At the HSE level, trigonal SnAlO3 (P-31m) shows a computed minimum direct band gap of 3.47 eV. According to r²SCAN, hexagonal PtTc3 (P63/mmc) has a ρ of 14.14 g/cm³, a decomposition energy (negative if stable) of -200 meV per atom, a cohesive energy of the solid of 6.41 eV per atom and a density of states at the Fermi energy of 0.35 per eV per atom.